First-principles data

Within RPBE//r²SCAN+rVV10, the reaction O-H* + Zr(OtBu)4 → O-Zr(OtBu)3* + tBuOH (first ligand exchange) on hydroxylated m-ZrO₂(1̄11) (4.5 bridging OH nm⁻²) (1.33 nm² cell) (remark: not checked against measurements; includes a rearrangement of the surface) is found to have a reactant Ead (negative for exothermic adsorption) of 1.79 eV.
The reaction Si2H6(g) + H* → Si2H5* + H2(g) (exchange with a surface group; the molecule's Si atom gives one of its own H atoms to the leaving group, and takes the surface's) at a surface Ge atom on H-covered Ge(001)-2×1 (2.56 nm² cell) was studied in ωB97M-V//r²SCAN+rVV10 (remark: not checked against measurements), where its pre-reaction adsorption energy, negative when bound equals -0.51 eV, its reaction energy with both reactants and products at infinite separation equals -0.44 eV, its energy change from separated reactants to products still adsorbed on the surface equals -0.52 eV and its E_des of the gaseous product equals 0.08 eV.
Within RPBE//r²SCAN+rVV10, the etch step (*O)3Si(OH) + HF(g) → (*O)2SiF(OH) + *OH (HF breaking the Si-O back bond, with a neighbouring group of the surface as the proton's relay) on hydroxylated α-quartz SiO₂(101̄0) with 7.6 vicinal silanols nm⁻² (1.31 nm² cell) (remark: not checked against measurements) is found to have an initial-state adsorption energy Ead (negative for binding) of -0.32 eV, a ΔE (separated reactants → product) of 0.18 eV and an E(product) − E(separated reactants) at the best site found of -0.11 eV.
The etch step ClF(g) → Cl (on the site's own Si) + F (on the site's own Si), with the surface's Si-Si (the named bond) and Si-F parted, and Si-F formed (the first reaction of ClF near the Si-Si back bond of (*Si)3SiF) on F-terminated Si(111) with one F per top-layer Si atom (1.15 nm² cell) was studied in HSE06-D3(BJ)//r²SCAN+rVV10 with a ωB97M-V cluster correction (remark: not checked against measurements), where its binding energy of the reactant on the surface before reaction (negative if bound) equals -0.10 eV and its ΔE_rxn (separated reactants → product) equals -4.00 eV.
The ligand transfer O* + CF4 → O-CF3* + F*, which hands F to a top Al atom (originally bonded to 3 O) on bare amorphous Al₂O₃ surface (1.11 nm² cell) was studied in r²SCAN+rVV10 (remark: not checked against measurements; one patch of a glass that a learned potential made), where its binding energy of the reactant on the surface before reaction (negative if bound) equals -0.33 eV and its ΔE_rxn (separated reactants → product) equals -2.49 eV.
The reaction AlCH3(g) + H* → AlH(CH3)* (insertion in a surface bond) at a surface In atom on H-passivated InN(0001) (H on three top atoms in four, 1.30 nm² cell) was studied in r²SCAN+rVV10 (remark: not checked against measurements; a carrier lies partly on the slab's underside), where its pre-reaction adsorption energy, negative when bound equals -2.77 eV and its reaction energy ΔE, separated reactants → product equals -2.71 eV.
The reaction SbH3(g) → SbH2* + H* (dissociative adsorption; SbH2 goes to the In atom and H to the As atom) at two bonded surface atoms (bare In and bare As) on clean (110) surface of InAs (1.57 nm² cell) was studied in RPBE//r²SCAN+rVV10 (remark: not checked against measurements), where its pre-reaction adsorption energy, negative when bound equals -0.03 eV, its reaction energy ΔE, separated reactants → product equals 0.04 eV and its E(product, best site found) − E(separated reactants) equals -0.33 eV.
The reaction Ta-N-H* + AlCl3 → Ta-N-AlCl2* + HCl (next cycle's ligand exchange; following N-H* + TaCl5 → N-TaCl4* + HCl and then N-TaCl4* + NH3 → N-TaCl3(NH2)* + HCl and then N-TaCl3(NH2)* + NH3 → N-TaCl2(NH2)2* + HCl and then N-TaCl2(NH2)2* + NH3 → N-TaCl(NH2)3* + HCl and then N-TaCl(NH2)3* + NH3 → N-Ta(NH2)4* + HCl; the grafted Ta is bonded to one NH of the surface) on β-Si₃N₄(0001) surface with 6.0 NH₂/nm² and 6.0 NH/nm² (1.50 nm² cell) was studied in r²SCAN+rVV10 (remark: not checked against measurements), where its reactant Ead (negative for exothermic adsorption) equals -2.81 eV, its E_rxn (non-interacting reactants to non-interacting products) equals -0.74 eV, its ΔE from infinitely separated reactants to infinitely separated products for the best of the sites tested equals -1.29 eV, its relative energy of the adsorbed product state before desorption (separated reactants = 0) equals -2.63 eV and its desorption energy E_des of the gaseous product equals 1.89 eV.
The etch step *SbH + HF(g) → F (on 1 Ga) + *SbH-H (HF splitting its H-F bond; once the site has reacted with 1 HF) on unpassivated GaSb(110) surface (1.58 nm² cell) was studied in RPBE//r²SCAN+rVV10 (remark: not checked against measurements), where its initial-state adsorption energy Ead (negative for binding) equals -0.26 eV, its ΔE (separated reactants → product) equals 0.18 eV and its ΔE_min of the same dissociation, separated reactants → lowest product found, any bonding equals -0.12 eV.